Relaxed structures from a DFT study of a C vacancy near the interface of Al2O3 on 4H-SiC(0001)

They can include metastable forms and reference structures, such as a clean host or a free molecule. Learned potentials proposed many of the starting structures, and made any amorphous part.

A periodic cell (Al50C74H4O81Si75, charge +2), relaxed in r2SCAN:
284
Lattice="11.0974 0 0 -0.4268 11.0892 0 0.2194 0.2714 24.2736" pbc="T T T"
C 8.17 0.789 0.122
C 10.318 3.073 0.225
C 7.307 3.74 0.211
C 4.274 4.432 0.173
C 6.476 6.649 0.222
C 0.432 8.201 0.202
C 5.577 9.62 0.178
C 0.051 0.084 0.293
C 5.167 1.512 0.313
C 3.424 7.506 0.288
C 8.67 8.907 0.257
C 2.583 10.469 0.288
C 2.206 2.329 0.376
C 1.284 5.229 0.373
C 9.453 5.974 0.425
Si 6.476 0.259 0.795
Si 8.598 2.515 0.785
Si 5.601 3.266 0.836
Si 4.733 6.182 0.761
Si 6.884 8.394 0.783
Si 8.993 10.677 0.848
Si 0.451 1.835 0.879
Si 7.723 5.444 0.895
Si 1.695 7.01 0.861
Si 3.917 9.202 0.901
Si 0.867 9.891 0.877
Si 3.484 1.068 0.979
Si 2.631 4.051 0.995
Si 10.697 4.736 1.047
Si 9.908 7.695 0.979
C 6.462 0.299 2.722
C 8.593 2.524 2.725
C 5.596 3.272 2.748
C 4.73 6.226 2.708
C 6.901 8.439 2.712
C 3.466 1.062 2.827
C 0.485 1.806 2.78
C 2.612 4.029 2.847
C 7.726 5.474 2.789
C 1.743 6.969 2.776
C 9.876 7.708 2.841
C 3.885 9.206 2.779
C 0.908 9.927 2.776
C 9.017 10.67 2.753
C 10.711 4.744 2.883
Si 5.181 7.95 3.349
Si 1.75 0.562 3.407
Si 9.862 1.307 3.384
Si 6.885 2.032 3.356
Si 3.908 2.795 3.426
Si 8.989 4.237 3.424
Si 6.012 4.999 3.38
Si 3.04 5.764 3.407
Si 8.155 7.207 3.397
Si 2.181 8.694 3.399
Si 10.292 9.444 3.405
Si 7.309 10.166 3.365
Si 4.339 10.915 3.403
Si 0.905 3.516 3.452
Si 0.054 6.481 3.451
C 1.755 0.567 5.308
C 9.864 1.313 5.293
C 6.876 2.042 5.274
C 3.897 2.792 5.317
C 0.908 3.522 5.335
C 9.002 4.256 5.319
C 6.017 5.008 5.288
C 3.038 5.755 5.314
C 0.053 6.482 5.339
C 8.157 7.221 5.306
C 5.174 7.958 5.268
C 2.185 8.698 5.305
C 10.294 9.449 5.304
C 7.304 10.173 5.274
C 4.322 10.92 5.296
Si 6.456 0.319 5.901
Si 3.468 1.064 5.913
Si 0.474 1.798 5.923
Si 8.573 2.535 5.918
Si 5.609 3.284 5.913
Si 2.617 4.024 5.93
Si 10.714 4.75 5.934
Si 7.724 5.495 5.917
Si 4.75 6.241 5.914
Si 1.758 6.979 5.928
Si 9.867 7.723 5.911
Si 6.874 8.455 5.905
Si 3.901 9.193 5.903
Si 0.905 9.929 5.905
Si 9.003 10.679 5.901
C 6.445 0.321 7.795
C 3.464 1.072 7.805
C 0.479 1.802 7.816
C 8.569 2.542 7.818
C 5.609 3.294 7.812
C 2.615 4.027 7.827
C 10.716 4.756 7.828
C 7.734 5.508 7.812
C 4.748 6.244 7.813
C 9.867 7.73 7.827
C 6.87 8.459 7.803
C 3.894 9.2 7.807
C 0.91 9.937 7.822
C 9.002 10.682 7.796
C 1.76 6.974 7.851
Si 8.136 0.815 8.43
Si 5.179 1.566 8.418
Si 2.19 2.302 8.439
Si 10.279 3.022 8.431
Si 4.327 4.518 8.444
Si 9.436 5.998 8.431
Si 6.456 6.734 8.446
Si 3.481 7.48 8.432
Si 0.479 8.215 8.39
Si 8.568 8.963 8.418
Si 5.601 9.692 8.445
Si 2.625 10.443 8.422
Si 10.709 11.169 8.407
Si 7.308 3.797 8.458
Si 1.325 5.236 8.451
C 8.118 0.807 10.33
C 5.173 1.575 10.294
C 10.268 3.011 10.318
C 9.461 6.02 10.31
C 6.453 6.735 10.338
C 3.46 7.492 10.329
C 8.569 8.974 10.301
C 2.615 10.444 10.327
C 10.704 11.143 10.292
C 2.192 2.314 10.36
C 7.316 3.82 10.388
C 4.322 4.515 10.356
C 1.311 5.239 10.37
C 5.589 9.69 10.359
Si 3.491 1.101 10.949
Si 0.473 1.801 10.909
Si 8.553 2.524 10.907
Si 1.826 6.907 10.946
Si 0.925 10.034 10.928
Si 8.979 10.689 10.918
Si 6.407 0.33 10.98
Si 5.612 3.283 10.953
Si 2.63 4.029 10.98
Si 10.678 4.737 10.968
Si 7.751 5.559 11.046
Si 4.762 6.239 10.959
Si 9.697 7.706 10.988
Si 6.844 8.447 11.007
Si 3.892 9.205 10.966
H 0.501 1.713 12.379
H 4.709 6.251 12.447
O 10.544 4.672 12.543
O 1.675 7.095 12.524
O 0.839 9.646 12.488
O 9.063 10.729 12.546
O 6.203 0.402 12.614
O 3.609 1.149 12.616
O 8.445 2.437 12.564
O 5.581 3.173 12.623
O 9.77 7.908 12.593
O 6.912 8.327 12.6
O 3.779 9.298 12.603
O 2.766 4.031 12.667
O 7.956 5.76 12.66
Al 4.278 10.865 13.518
Al 3.979 2.808 13.593
Al 8.047 7.414 13.598
Al 6.904 2.305 13.735
Al 9.36 4.061 13.7
Al 1.984 8.506 13.662
Al 10.149 9.433 13.705
Al 9.57 1.031 13.768
O 10.34 2.596 14.142
Al 2.597 5.255 14.1
O 10.516 11.116 14.376
O 7.968 0.996 14.606
O 5.093 1.796 14.616
O 7.721 3.742 14.577
O 8.692 8.871 14.613
O 2.705 10.138 14.569
O 2.836 6.978 14.666
O 0.469 8.774 14.743
O 3.959 4.273 14.796
O 2.063 1.695 14.856
Al 1.112 11.07 14.914
O 1.243 4.501 15.019
O 9.744 5.21 15.049
Al 0.699 2.766 15.097
O 5.19 10.367 15.114
O 7.586 6.793 15.25
Al 7.915 5.103 15.746
Al 6.687 11.142 15.781
Al 0.095 5.472 16.014
Al 3.846 9.577 16.056
Al 8.139 8.36 16.242
Al 4.739 1.364 16.285
Al 4.464 4.367 16.487
Al 2.822 7.133 16.456
O 10.956 2.358 16.647
O 0.958 6.876 16.592
Al 0.366 8.605 16.596
O 0.582 10.682 16.62
O 6.255 4.352 16.772
O 4.52 7.952 16.796
O 2.306 8.859 16.789
O 6.41 1.361 16.88
O 7.375 9.986 16.9
O 3.481 11.082 16.994
O 9.705 8.445 17.137
O 4.068 2.752 17.177
O 8.898 5.044 17.317
O 3.239 5.509 17.253
Al 0.241 0.942 17.626
Al 6.861 2.908 17.724
O 0.34 4.688 17.66
O 7.289 7.417 17.713
Al 10.041 3.545 17.776
Al 1.929 10.417 17.842
O 8.541 2.601 18.112
Al 5.618 7.743 18.194
O 1.877 1.07 18.378
Al 1.879 5.148 18.432
Al 8.642 6.452 18.37
Al 3.287 2.099 18.626
O 0.589 9.048 18.597
O 9.661 11.174 18.557
Al 7.119 10.275 18.688
O 5.537 9.447 18.866
Al 9.902 9.067 18.982
O 10.67 2.544 19.214
O 2.381 3.543 19.219
O 2.72 9.947 19.312
Al 9.148 1.416 19.415
O 6.157 3.434 19.364
O 9.828 7.221 19.414
O 7.368 0.78 19.544
O 4.61 1.156 19.479
O 5.35 6.431 19.505
O 8.181 9.264 19.613
O 1.695 6.426 19.674
Al 4.316 10.437 19.673
O 8.132 5.486 19.769
Al 1.782 8.405 19.832
Al 6.471 5.094 19.95
Al 1.015 2.826 20.137
Al 5.915 2.026 20.471
O 3.366 8.106 20.629
Al 9.441 6.277 20.926
O 10.203 9.682 20.942
O 1.53 1.349 21.038
Al 4.428 6.874 21.058
O 9.624 1.141 21.204
O 0.667 4.179 21.183
Al 1.512 5.809 21.429
Al 8.513 9.17 21.41
O 4.512 10.31 21.433
Al 11.166 0.239 21.49
O 1.365 9.118 21.51
O 4.423 2.542 21.602
O 3.421 5.455 21.597
O 11.036 6.847 21.728
O 8.29 7.381 21.72
O 7.21 2.324 21.79
O 6.44 5.132 21.785
O 5.73 7.866 21.847
O 9.252 4.684 22.018
Al 3.024 9.323 22.047
O 7.268 10.349 21.967
Al 2.985 1.43 22.135
Al 8.264 0.929 22.384
Al 7.66 3.946 22.517
Al -0.002 8.524 22.519
Al 5.752 9.585 22.486
Al 3.944 4.057 22.614
Al 6.885 6.774 22.567
Al 10.843 4.198 22.737
O 2.766 10.955 23.041
O 0.4 0.367 23.143
O 3.523 8.04 23.135
O 9.369 9.154 23.116
O 2.604 2.817 23.174
O 1.228 5.253 23.219
H 5.36 1.775 23.493
H 9.724 6.292 23.61

A periodic cell (Al50C74H4O81Si75, charge +4), relaxed in r2SCAN:
284
Lattice="11.0974 0 0 -0.4268 11.0892 0 0.2194 0.2714 24.2736" pbc="T T T"
C 8.178 0.788 0.134
C 10.324 3.069 0.238
C 7.315 3.735 0.221
C 4.281 4.426 0.182
C 6.483 6.646 0.235
C 0.443 8.196 0.212
C 5.585 9.618 0.185
C 0.061 0.082 0.295
C 5.176 1.509 0.319
C 3.434 7.499 0.294
C 8.68 8.905 0.268
C 2.593 10.464 0.299
C 2.211 2.324 0.383
C 1.291 5.223 0.382
C 9.463 5.969 0.432
Si 6.485 0.257 0.803
Si 8.606 2.512 0.796
Si 5.609 3.261 0.843
Si 4.742 6.176 0.768
Si 6.893 8.392 0.786
Si 0.458 1.832 0.887
Si 7.733 5.439 0.9
Si 1.707 7.003 0.865
Si 3.928 9.198 0.905
Si 0.876 9.889 0.88
Si 9.003 10.677 0.852
Si 3.495 1.066 0.983
Si 2.638 4.044 1.001
Si 9.918 7.689 0.986
Si 10.706 4.73 1.058
C 6.476 0.298 2.731
C 8.606 2.521 2.739
C 4.745 6.221 2.712
C 6.914 8.439 2.715
C 3.482 1.062 2.832
C 0.496 1.805 2.788
C 5.609 3.268 2.758
C 7.741 5.468 2.794
C 1.758 6.964 2.779
C 9.888 7.704 2.846
C 3.901 9.205 2.782
C 0.921 9.927 2.778
C 9.031 10.67 2.758
C 2.622 4.022 2.854
C 10.724 4.738 2.894
Si 5.195 7.946 3.344
Si 1.765 0.566 3.401
Si 9.876 1.305 3.391
Si 6.9 2.03 3.363
Si 3.921 2.794 3.431
Si 9.004 4.234 3.432
Si 6.028 4.994 3.38
Si 3.058 5.755 3.399
Si 0.068 6.475 3.446
Si 8.164 7.202 3.39
Si 2.198 8.692 3.388
Si 10.305 9.443 3.397
Si 7.325 10.164 3.366
Si 4.354 10.915 3.402
Si 0.917 3.511 3.461
C 1.776 0.578 5.3
C 9.883 1.31 5.309
C 6.897 2.043 5.287
C 3.914 2.794 5.33
C 9.022 4.254 5.334
C 6.036 5.003 5.291
C 3.064 5.743 5.303
C 0.071 6.477 5.337
C 8.163 7.214 5.295
C 5.191 7.954 5.267
C 2.206 8.697 5.294
C 10.311 9.447 5.298
C 7.325 10.171 5.284
C 4.342 10.922 5.301
C 0.923 3.517 5.357
Si 6.477 0.32 5.901
Si 3.487 1.067 5.91
Si 0.49 1.789 5.936
Si 8.594 2.534 5.928
Si 5.628 3.283 5.915
Si 2.632 4.024 5.937
Si 10.734 4.75 5.942
Si 7.74 5.492 5.914
Si 4.771 6.235 5.902
Si 1.792 6.965 5.884
Si 9.866 7.715 5.875
Si 6.888 8.451 5.896
Si 3.921 9.193 5.886
Si 0.929 9.946 5.863
Si 9.027 10.674 5.903
C 6.474 0.324 7.803
C 3.485 1.079 7.815
C 8.598 2.542 7.839
C 5.629 3.296 7.822
C 7.753 5.507 7.819
C 4.77 6.237 7.809
C 1.797 6.972 7.798
C 9.876 7.723 7.786
C 6.888 8.454 7.802
C 3.925 9.204 7.803
C 0.943 9.941 7.77
C 9.033 10.672 7.82
C 0.499 1.784 7.855
C 2.626 4.036 7.856
C 10.74 4.758 7.862
Si 0.498 8.21 8.174
Si 8.167 0.814 8.435
Si 5.205 1.567 8.42
Si 4.346 4.517 8.449
Si 9.451 6.004 8.425
Si 6.473 6.73 8.44
Si 3.519 7.482 8.397
Si 8.584 8.949 8.403
Si 5.631 9.698 8.438
Si 2.657 10.445 8.39
Si 10.747 11.133 8.417
Si 2.208 2.306 8.456
Si 10.307 3.017 8.46
Si 7.329 3.795 8.46
Si 1.346 5.267 8.452
O 0.634 8.247 9.928
C 8.167 0.802 10.338
C 5.197 1.574 10.3
C 9.459 6.019 10.322
C 6.459 6.732 10.341
C 3.509 7.511 10.322
C 8.554 8.961 10.3
C 2.656 10.439 10.334
C 2.207 2.335 10.381
C 10.318 3 10.363
C 7.333 3.809 10.405
C 4.333 4.518 10.368
C 5.625 9.711 10.363
C -0.311 11.022 10.389
C 1.328 5.369 10.47
Si 1.795 7.151 10.775
Si 1.031 9.767 10.764
Si 3.508 1.109 10.947
Si 8.587 2.519 10.916
Si 9.002 10.658 10.931
Si 6.446 0.348 10.987
Si 0.521 1.755 10.954
Si 5.622 3.281 10.956
Si 2.637 4.07 10.996
Si 10.695 4.761 11.001
Si 7.738 5.545 11.042
Si 4.77 6.24 10.953
Si 6.833 8.447 11.002
Si 3.955 9.227 10.961
Si 9.515 7.66 11.068
O 1.477 8.376 11.972
H 0.537 1.679 12.428
H 4.714 6.265 12.443
O 6.254 0.448 12.625
O 3.618 1.151 12.612
O 8.453 2.414 12.574
O 5.586 3.171 12.636
O 10.549 4.739 12.577
O 9.862 8.008 12.578
O 6.912 8.331 12.602
O 3.848 9.334 12.619
O 9.06 10.735 12.57
O 2.768 4.023 12.689
O 7.961 5.787 12.663
Al 4.003 2.781 13.565
Al 2.289 8.681 13.633
Al 4.366 10.955 13.605
Al 6.913 2.303 13.72
Al 9.341 4.122 13.719
Al 7.898 7.357 13.682
Al 9.502 1.116 13.788
Al 9.946 9.524 13.757
O 10.31 2.657 14.154
Al 2.585 5.122 14.16
O 0.635 9.258 14.191
O 2.711 6.962 14.425
O 7.931 1.037 14.636
O 5.036 1.706 14.608
O 7.69 3.762 14.56
O 2.87 10.162 14.62
O 10.283 11.159 14.56
O 8.647 8.761 14.661
O 3.97 4.219 14.82
O 1.948 1.572 14.859
Al 0.968 10.959 14.907
O 9.675 5.284 15.045
Al 0.655 2.709 15.13
O 1.206 4.458 15.054
O 5.294 10.348 15.158
O 7.435 6.758 15.302
Al 7.842 5.083 15.784
Al 6.723 11.175 15.851
Al 0.032 5.481 15.995
Al 3.928 9.582 16.086
Al 4.741 1.372 16.318
Al 2.762 7.149 16.338
Al 8.084 8.34 16.32
O 0.868 6.973 16.355
Al 4.449 4.362 16.518
O 10.928 2.355 16.683
O 4.495 7.906 16.731
O 0.539 10.575 16.657
O 6.237 4.346 16.795
O 2.287 8.85 16.765
O 6.406 1.395 16.901
Al 0.339 8.608 16.88
O 7.393 9.993 16.95
O 3.531 11.065 17.021
O 4.042 2.752 17.191
O 3.156 5.53 17.166
O 9.668 8.439 17.181
O 8.869 5.032 17.327
Al 0.213 0.921 17.647
O 0.315 4.757 17.652
O 7.252 7.404 17.748
Al 6.857 2.914 17.778
Al 10.034 3.552 17.811
Al 1.984 10.459 17.807
O 8.536 2.604 18.156
Al 5.565 7.71 18.199
O 1.883 1.061 18.318
Al 1.871 5.135 18.449
Al 8.6 6.423 18.41
O 9.657 11.155 18.6
Al 3.274 2.098 18.654
O 0.55 8.965 18.662
Al 7.086 10.252 18.735
O 5.488 9.426 18.836
Al 9.856 9.059 19.082
O 10.677 2.538 19.223
O 2.358 3.539 19.218
O 2.69 9.926 19.289
Al 9.136 1.405 19.445
O 6.12 3.425 19.386
O 9.792 7.196 19.436
O 4.586 1.14 19.489
O 5.304 6.412 19.51
O 7.347 0.766 19.557
O 1.704 6.421 19.673
O 8.133 9.237 19.662
Al 4.286 10.417 19.685
O 8.095 5.46 19.796
Al 1.781 8.393 19.872
Al 6.432 5.083 19.985
Al 1.001 2.829 20.17
Al 5.893 2.01 20.499
O 3.364 8.118 20.646
O 10.182 9.672 20.938
O 1.536 1.338 21.021
Al 9.431 6.26 20.956
Al 4.414 6.88 21.097
O 9.623 1.137 21.219
O 0.656 4.185 21.195
Al 1.512 5.802 21.448
O 4.507 10.307 21.436
O 1.357 9.136 21.526
Al 8.498 9.158 21.459
Al 10.738 11.316 21.498
O 4.412 2.534 21.608
O 3.411 5.451 21.609
O -0.053 6.85 21.727
O 7.205 2.319 21.797
O 6.417 5.124 21.81
O 8.294 7.368 21.755
O 5.738 7.866 21.847
O 9.249 4.677 22.028
O 7.264 10.352 21.989
Al 3.018 9.329 22.078
Al 2.974 1.426 22.15
Al 8.262 0.93 22.404
Al 7.655 3.939 22.53
Al 0.008 8.508 22.545
Al 5.748 9.585 22.497
Al 3.944 4.053 22.627
Al 6.878 6.766 22.587
Al 10.839 4.195 22.757
O 0.424 0.381 23.144
O 3.533 8.027 23.136
O 9.384 9.16 23.127
O 2.774 10.954 23.052
O 2.596 2.818 23.179
O 1.223 5.252 23.23
H 5.371 1.771 23.498
H 9.735 6.286 23.618

A periodic cell (Al50C74H4O81Si75, charge +3, net moment 1 μB), relaxed in r2SCAN:
284
Lattice="11.0974 0 0 -0.4268 11.0892 0 0.2194 0.2714 24.2736" pbc="T T T"
C 8.172 0.783 0.13
C 10.319 3.065 0.231
C 7.308 3.733 0.218
C 4.276 4.425 0.182
C 6.478 6.643 0.229
C 0.436 8.194 0.209
C 5.58 9.614 0.184
C 0.054 0.078 0.3
C 5.169 1.505 0.322
C 3.427 7.498 0.294
C 8.674 8.901 0.26
C 2.587 10.46 0.297
C 2.207 2.322 0.387
C 1.285 5.22 0.377
C 9.454 5.966 0.431
Si 6.478 0.252 0.803
Si 8.599 2.508 0.793
Si 5.602 3.259 0.843
Si 4.735 6.176 0.768
Si 6.887 8.388 0.787
Si 0.452 1.828 0.887
Si 7.724 5.437 0.902
Si 1.699 7.001 0.865
Si 3.921 9.194 0.907
Si 0.87 9.884 0.883
Si 8.995 10.671 0.853
Si 3.487 1.06 0.988
Si 2.632 4.044 1.003
Si 9.91 7.687 0.984
Si 10.698 4.727 1.053
C 6.463 0.292 2.732
C 8.593 2.516 2.735
C 4.732 6.219 2.717
C 6.902 8.433 2.719
C 3.468 1.055 2.837
C 0.485 1.799 2.788
C 5.597 3.264 2.759
C 7.727 5.466 2.797
C 1.745 6.961 2.782
C 9.876 7.701 2.847
C 3.888 9.198 2.787
C 0.91 9.919 2.783
C 9.018 10.662 2.76
C 2.612 4.021 2.856
C 10.712 4.736 2.89
Si 1.751 0.555 3.412
Si 9.862 1.299 3.391
Si 6.886 2.024 3.364
Si 3.909 2.787 3.433
Si 8.989 4.23 3.43
Si 6.013 4.992 3.388
Si 3.043 5.755 3.411
Si 8.154 7.199 3.401
Si 5.183 7.941 3.355
Si 2.184 8.687 3.402
Si 10.293 9.437 3.407
Si 7.31 10.158 3.372
Si 4.34 10.907 3.41
Si 0.905 3.508 3.458
Si 0.055 6.473 3.453
C 1.756 0.561 5.314
C 9.864 1.305 5.303
C 6.876 2.034 5.287
C 3.897 2.784 5.328
C 0.908 3.513 5.346
C 9.001 4.248 5.329
C 6.015 5 5.3
C 3.041 5.746 5.322
C 0.053 6.474 5.344
C 8.152 7.212 5.312
C 5.174 7.949 5.279
C 2.187 8.69 5.311
C 10.294 9.441 5.309
C 7.304 10.164 5.285
C 4.323 10.911 5.308
Si 6.456 0.309 5.911
Si 3.468 1.056 5.919
Si 0.473 1.788 5.93
Si 8.573 2.526 5.926
Si 5.608 3.276 5.922
Si 2.617 4.016 5.936
Si 10.714 4.742 5.937
Si 7.722 5.487 5.924
Si 4.749 6.233 5.923
Si 1.763 6.968 5.921
Si 9.86 7.714 5.903
Si 6.872 8.447 5.914
Si 3.902 9.184 5.909
Si 0.907 9.927 5.901
Si 9.004 10.67 5.907
C 6.445 0.31 7.811
C 3.463 1.064 7.816
C 0.478 1.789 7.829
C 8.568 2.533 7.831
C 5.606 3.287 7.825
C 2.614 4.022 7.842
C 10.715 4.748 7.839
C 7.73 5.5 7.824
C 4.743 6.236 7.836
C 9.865 7.72 7.823
C 6.868 8.449 7.821
C 3.896 9.19 7.824
C 0.911 9.923 7.825
C 9.004 10.671 7.809
C 1.757 6.97 7.855
Si 0.472 8.205 8.306
Si 8.138 0.804 8.438
Si 5.18 1.558 8.428
Si 2.188 2.295 8.447
Si 10.279 3.011 8.438
Si 1.323 5.232 8.448
Si 9.433 5.989 8.432
Si 3.477 7.475 8.443
Si 8.567 8.953 8.423
Si 2.629 10.434 8.425
Si 10.711 11.154 8.418
Si 7.304 3.787 8.467
Si 4.326 4.508 8.461
Si 6.454 6.724 8.462
Si 5.6 9.683 8.465
O 0.521 8.216 10.227
C 8.126 0.791 10.341
C 5.176 1.566 10.306
C 10.273 3 10.329
C 9.463 6.016 10.317
C 8.574 8.956 10.313
C 2.618 10.433 10.334
C 10.724 11.109 10.318
C 2.189 2.312 10.368
C 7.312 3.808 10.404
C 4.317 4.507 10.379
C 1.308 5.251 10.393
C 6.45 6.723 10.359
C 3.45 7.491 10.378
C 5.586 9.68 10.396
Si 3.488 1.095 10.944
Si 0.476 1.783 10.918
Si 8.556 2.512 10.905
Si 1.779 6.95 10.915
Si 0.948 9.989 10.918
Si 8.988 10.67 10.93
Si 6.413 0.326 10.995
Si 5.606 3.271 10.978
Si 2.625 4.025 10.992
Si 10.676 4.729 10.973
Si 4.76 6.228 10.986
Si 9.677 7.689 11.002
Si 6.849 8.436 11.022
Si 3.889 9.21 11.006
Si 7.753 5.545 11.053
H 0.498 1.707 12.389
H 4.712 6.236 12.474
O 0.924 9.534 12.468
O 6.217 0.419 12.631
O 3.591 1.145 12.609
O 8.455 2.427 12.563
O 10.577 4.693 12.553
O 9.832 7.902 12.591
O 6.937 8.307 12.615
O 9.073 10.712 12.56
O 5.567 3.149 12.653
O 2.747 4.023 12.688
O 7.994 5.738 12.671
O 3.735 9.306 12.658
Al 3.933 2.76 13.615
Al 8.061 7.396 13.62
Al 4.3 10.96 13.585
Al 6.932 2.303 13.716
Al 9.351 4.101 13.691
Al 2.075 8.737 13.724
Al 10.156 9.444 13.726
Al 9.578 1.053 13.756
O 10.326 2.626 14.141
Al 2.601 5.173 14.143
O 10.543 11.146 14.351
O 2.702 6.991 14.469
O 7.98 0.999 14.605
O 5.022 1.697 14.615
O 7.716 3.746 14.575
O 8.722 8.846 14.622
O 2.727 10.253 14.611
O 2.07 1.765 14.838
O 3.973 4.246 14.817
O 0.508 8.845 14.75
O 1.223 4.513 15.048
O 9.729 5.248 15.035
Al 1.11 11.148 14.962
Al 0.673 2.79 15.106
O 5.225 10.346 15.139
O 7.565 6.792 15.257
Al 7.902 5.104 15.754
Al 6.712 11.149 15.793
Al 0.06 5.492 16.03
Al 3.901 9.592 16.115
Al 4.754 1.368 16.325
Al 8.14 8.357 16.253
Al 2.79 7.145 16.373
Al 4.48 4.372 16.508
O 0.954 6.9 16.546
O 10.952 2.369 16.649
Al 0.365 8.632 16.608
O 0.588 10.732 16.644
O 4.516 7.917 16.747
O 2.322 8.872 16.746
O 6.27 4.36 16.786
O 6.434 1.386 16.871
O 7.393 9.987 16.904
O 3.51 11.085 17.036
O 9.71 8.447 17.138
O 4.088 2.762 17.199
O 3.219 5.526 17.194
O 8.917 5.053 17.309
Al 0.247 0.994 17.696
O 0.34 4.71 17.672
O 7.287 7.412 17.711
Al 6.876 2.915 17.751
Al 10.051 3.552 17.79
Al 1.932 10.435 17.855
O 8.555 2.62 18.158
Al 5.608 7.719 18.181
O 1.907 1.085 18.399
Al 1.889 5.159 18.43
Al 8.647 6.458 18.377
O 0.602 9.047 18.578
O 9.669 11.157 18.571
Al 3.312 2.114 18.657
Al 7.119 10.254 18.693
O 5.523 9.433 18.832
Al 9.908 9.08 18.994
O 10.723 2.49 19.18
O 2.396 3.561 19.222
O 2.728 9.934 19.308
Al 9.146 1.393 19.428
O 6.154 3.433 19.376
O 9.837 7.223 19.417
O 7.374 0.761 19.534
O 4.625 1.152 19.49
O 5.342 6.421 19.498
O 8.177 9.246 19.618
O 1.703 6.43 19.671
Al 4.323 10.429 19.677
O 8.136 5.484 19.766
Al 1.788 8.399 19.836
Al 6.475 5.095 19.961
Al 1.036 2.825 20.145
Al 5.908 2.029 20.495
O 3.37 8.102 20.635
Al 9.448 6.275 20.931
O 10.204 9.686 20.933
O 1.539 1.348 21.047
Al 4.43 6.87 21.069
O 9.629 1.149 21.21
O 0.66 4.177 21.177
Al 1.514 5.805 21.433
Al 8.518 9.163 21.416
O 4.519 10.302 21.434
O 1.366 9.118 21.51
Al 10.743 11.327 21.498
O 4.419 2.54 21.608
O 3.421 5.45 21.6
O -0.053 6.845 21.729
O 8.297 7.375 21.726
O 7.212 2.318 21.795
O 6.444 5.129 21.789
O 5.738 7.861 21.846
O 9.254 4.679 22.019
O 7.274 10.345 21.97
Al 3.027 9.316 22.055
Al 2.986 1.423 22.152
Al 8.268 0.925 22.395
Al 7.663 3.942 22.525
Al 0.008 8.516 22.53
Al 5.759 9.58 22.491
Al 3.941 4.055 22.625
Al 6.89 6.77 22.575
Al 10.844 4.19 22.742
O 2.774 10.945 23.049
O 0.408 0.365 23.15
O 3.528 8.03 23.139
O 9.378 9.151 23.117
O 2.604 2.812 23.185
O 1.229 5.242 23.221
H 5.362 1.768 23.501
H 9.724 6.284 23.617
